Crystal  Case  Functional  Remark  Result
Y_Sr-doped cubic SrTiO3 (Pm-3m) at 12.5% Sr-site occupancy (2.1×10^21 cm^-3)  neutral dopants in a periodic supercell, undoped r2SCAN lattice parameters, without SOC  HSE06 on r²SCAN geometries  this method missed its lab check; forms that distort the whole host were lower  electron optical mass (pristine host, rigid-band model, same carrier concentration) 0.729 m_0; bare plasma frequency ωp of the pristine host under rigid-band n-type doping to the same carrier density 1.99 eV
HfS2 (P-3m1) with Br on 5.56% of the S sites (1.7×10²¹ cm⁻³)  bulk layered crystal, periodic array of neutral dopants, at the undoped r2SCAN+rVV10 lattice, no spin-orbit coupling  TASK on r²SCAN+rVV10 geometries  the same calculation in HSE06 missed its lab check  electron optical mass (pristine host, rigid-band model, same carrier concentration) 0.733 m_0; bare plasma frequency ωp of the pristine host under rigid-band n-type doping to the same carrier density 1.76 eV
bulk GaP (F-43m) in which Cd substitutes for 6.25% of the Ga (N_Cd = 1.5×10²¹ cm⁻³)  neutral dopants in a periodic supercell, undoped r2SCAN lattice parameters, without SOC  LAK on r²SCAN geometries  the same calculation in HSE06 missed its lab check  plasma effective mass of holes (undoped host, rigid bands, same carrier density) 0.510 m_0; unscreened ħω_p (undoped host, rigid bands, same hole concentration) 2.04 eV
Si3Ge (P-4m2) with Tl on 12.5% of the Ge sites (1.5×10²¹ cm⁻³)  ordered alloy, periodic array of neutral dopants, at the undoped r2SCAN lattice, no spin-orbit coupling  r2SCAN  the same calculation in HSE06 missed its lab check  plasma effective mass of holes (undoped host, rigid bands, same carrier density) 0.373 m_0; unscreened ħω_p (undoped host, rigid bands, same hole concentration) 2.36 eV
Si3Ge (P-4m2) with Sb on 1.04% of the Si sites (3.8×10²⁰ cm⁻³)  ordered alloy, periodic array of neutral dopants, site beside 2 Si and 2 Ge, at the undoped r2SCAN lattice, site symmetry mm2, no spin-orbit coupling  LAK on r²SCAN geometries  the same calculation in HSE06 missed its lab check; another form is close in energy, and other methods may prefer it  electron optical mass (pristine host, rigid-band model, same carrier concentration) 0.440 m_0; bare plasma frequency ωp of the pristine host under rigid-band n-type doping to the same carrier density 1.09 eV
Fd-3m Si with [Zn_Si] = 1.5×10²¹ cm⁻³ (3.12% of lattice sites)  neutral dopants in a periodic supercell, undoped r2SCAN lattice parameters, without SOC  HSE06 on r²SCAN geometries  this method missed its lab check  plasma effective mass of holes (undoped host, rigid bands, same carrier density) 0.430 m_0; unscreened ħω_p (undoped host, rigid bands, same hole concentration) 3.15 eV
beryllium-doped InAlP2 (P-4m2) containing 6.8×10²⁰ cm⁻³ of substitutional Be_In (6.25% of that sublattice)  ordered alloy, neutral dopants in a periodic supercell, undoped r2SCAN lattice parameters, without SOC  r2SCAN  the same calculation in HSE06 missed its lab check  plasma effective mass of holes (undoped host, rigid bands, same carrier density) 0.661 m_0; unscreened ħω_p (undoped host, rigid bands, same hole concentration) 1.19 eV
Sn-doped GaP (F-43m, 3.9×10²⁰ cm⁻³, 1.56% of Ga sites substituted)  neutral dopants in a periodic supercell, undoped r2SCAN lattice parameters, without SOC  LAK on r²SCAN geometries  the same calculation in HSE06 missed its lab check; the sampled k-points may miss some valleys  electron effective mass from the plasma frequency (undoped host in jellium, same n) 0.401 m_0; unscreened plasma frequency of the undoped host with the same number of electrons in a jellium background 1.15 eV
Zn-doped BAs (F-43m, 5.7×10²⁰ cm⁻³, 1.56% of B sites substituted)  neutral dopants in a periodic supercell, undoped r2SCAN lattice parameters, without SOC  HSE06 on r²SCAN geometries  this method missed its lab check  plasma effective mass of holes (undoped host, rigid bands, same carrier density) 0.334 m_0; unscreened ħω_p (undoped host, rigid bands, same hole concentration) 1.53 eV
GaP (F-43m) with Se on 6.25% of the P sites (1.5×10²¹ cm⁻³)  periodic array of neutral dopants, at the undoped r2SCAN lattice, no spin-orbit coupling  TASK on r²SCAN geometries  the same calculation in HSE06 missed its lab check  electron optical mass (pristine host, rigid-band model, same carrier concentration) 0.399 m_0; bare plasma frequency ωp of the pristine host under rigid-band n-type doping to the same carrier density 2.31 eV
bulk AlP (F-43m) in which C substitutes for 6.25% of the P (N_C = 1.5×10²¹ cm⁻³)  neutral dopants in a periodic supercell, undoped r2SCAN lattice parameters, without SOC  r2SCAN  the same calculation in HSE06 missed its lab check  plasma effective mass of holes (undoped host, rigid bands, same carrier density) 0.666 m_0; unscreened ħω_p (undoped host, rigid bands, same hole concentration) 1.77 eV
1.4×10²¹ cm⁻³ Cd-doped InAlP2 (P-4m2 host, Al-site dopant fraction 12.5%)  ordered alloy, neutral dopants in a periodic supercell, undoped r2SCAN lattice parameters, without SOC  TASK on r²SCAN geometries  the same calculation in HSE06 missed its lab check  plasma effective mass of holes (undoped host, rigid bands, same carrier density) 0.676 m_0; unscreened ħω_p (undoped host, rigid bands, same hole concentration) 1.67 eV
bulk AlP (F-43m) in which Cd substitutes for 6.25% of the Al (N_Cd = 1.5×10²¹ cm⁻³)  neutral dopants in a periodic supercell, undoped r2SCAN lattice parameters, without SOC  r2SCAN  the same calculation in HSE06 missed its lab check  plasma effective mass of holes (undoped host, rigid bands, same carrier density) 0.666 m_0; unscreened ħω_p (undoped host, rigid bands, same hole concentration) 1.77 eV
V-doped 2H-MoTe2 (P63/mmc) with 2% of Mo sites substituted (2.6×10²⁰ cm⁻³)  layered bulk, neutral dopants in a periodic supercell, undoped r2SCAN+rVV10 lattice parameters, without SOC  r²SCAN on r²SCAN+rVV10 geometries  the same calculation in HSE06 missed its lab check; the sampled k-points may miss some valleys  hole effective mass from the plasma frequency (undoped host in jellium, same p) 1.31 m_0; unscreened intraband plasma energy ħω_p of the undoped host cell charged with an equal number of holes in jellium 0.523 eV
bulk BAs (F-43m) in which Be substitutes for 3.12% of the B (N_Be = 1.1×10²¹ cm⁻³)  neutral dopants in a periodic supercell, undoped r2SCAN lattice parameters, without SOC  HSE06 on r²SCAN geometries  this method missed its lab check  plasma effective mass of holes (undoped host, rigid bands, same carrier density) 0.352 m_0; unscreened ħω_p (undoped host, rigid bands, same hole concentration) 2.11 eV
BP (F-43m) with Si on 3.12% of the B sites (1.3×10²¹ cm⁻³)  periodic array of neutral dopants, at the undoped r2SCAN lattice, no spin-orbit coupling  HSE06 on r²SCAN geometries  this method missed its lab check  electron optical mass (pristine host, rigid-band model, same carrier concentration) 0.410 m_0; bare plasma frequency ωp of the pristine host under rigid-band n-type doping to the same carrier density 2.12 eV
bulk AlSb (F-43m) in which Te substitutes for 6.25% of the Sb (N_Te = 1.1×10²¹ cm⁻³)  ordered doping with neutral centers, lattice parameters constrained to undoped r2SCAN+rVV10 values, excluding spin-orbit coupling  r2SCAN  the same calculation in HSE06 missed its lab check  electron optical mass (pristine host, rigid-band model, same carrier concentration) 0.414 m_0; bare plasma frequency ωp of the pristine host under rigid-band n-type doping to the same carrier density 1.89 eV
cubic SrTiO3 (Pm-3m) with W/(W+Ti) = 3.7% (6.2×10²⁰ cm⁻³)  neutral dopants in a periodic supercell, undoped r2SCAN lattice parameters, without SOC  LAK on r²SCAN geometries  the same calculation in HSE06 missed its lab check  electron optical mass (pristine host, rigid-band model, same carrier concentration) 0.774 m_0; bare plasma frequency ωp of the pristine host under rigid-band n-type doping to the same carrier density 1.49 eV
2H-MoSe2 (P63/mmc) doped on the Se site to Sb/(Sb + Se) = 6.25% (2.0×10²¹ cm⁻³)  layered bulk, neutral dopants in a periodic supercell, undoped r2SCAN+rVV10 lattice parameters, without SOC  r²SCAN on r²SCAN+rVV10 geometries  the same calculation in HSE06 missed its lab check; the sampled k-points may miss some valleys  hole effective mass from the plasma frequency (undoped host in jellium, same p) 1.07 m_0; unscreened intraband plasma energy ħω_p of the undoped host cell charged with an equal number of holes in jellium 1.61 eV
3C-SiC (F-43m) with S on 1.56% of the Si sites (7.6×10²⁰ cm⁻³)  periodic array of neutral dopants, at the undoped r2SCAN lattice, site symmetry -43m, no spin-orbit coupling  r2SCAN  the same calculation in HSE06 missed its lab check; another form is close in energy, and other methods may prefer it  electron optical mass (pristine host, rigid-band model, same carrier concentration) 0.372 m_0; bare plasma frequency ωp of the pristine host under rigid-band n-type doping to the same carrier density 2.37 eV
GaP (F-43m) with S on 6.25% of the P sites (1.5×10²¹ cm⁻³)  periodic array of neutral dopants, at the undoped r2SCAN lattice, no spin-orbit coupling  LAK on r²SCAN geometries  the same calculation in HSE06 missed its lab check; the sampled k-points may miss some valleys  electron effective mass from the plasma frequency (undoped host in jellium, same n) 0.431 m_0; unscreened plasma frequency of the undoped host with the same number of electrons in a jellium background 2.22 eV
O_N-doped cubic BN (F-43m) at 3.12% N-site occupancy (2.7×10^21 cm^-3)  neutral dopants in a periodic supercell, undoped r2SCAN lattice parameters, without SOC  r2SCAN  the same calculation in HSE06 missed its lab check  electron optical mass (pristine host, rigid-band model, same carrier concentration) 0.442 m_0; bare plasma frequency ωp of the pristine host under rigid-band n-type doping to the same carrier density 2.88 eV
As-doped 2H-MoS2 (P63/mmc) with 1.56% of S sites substituted (5.8×10²⁰ cm⁻³)  layered bulk, neutral dopants in a periodic supercell, undoped r2SCAN+rVV10 lattice parameters, without SOC  TASK on r²SCAN+rVV10 geometries  the same calculation in HSE06 missed its lab check  hole effective mass from the plasma frequency (undoped host in jellium, same p) 0.813 m_0; unscreened intraband plasma energy ħω_p of the undoped host cell charged with an equal number of holes in jellium 0.989 eV
bulk BAs (F-43m) in which Se substitutes for 6.25% of the As (N_Se = 2.3×10²¹ cm⁻³)  neutral dopants in a periodic supercell, undoped r2SCAN lattice parameters, without SOC  r2SCAN  the same calculation in HSE06 missed its lab check  electron optical mass (pristine host, rigid-band model, same carrier concentration) 0.404 m_0; bare plasma frequency ωp of the pristine host under rigid-band n-type doping to the same carrier density 2.79 eV